Simulation summary

* bare Ru(0001), (tert-butylimido)tris(dimethylamido)tantalum adsorbed, 1.01 nm² cell: rev-vdW-DF2//r2SCAN+rVV10 (remark: this method missed its lab check on desorption; crowded by its periodic images) energy of molecular adsorption, with negative values meaning bound -3.28 eV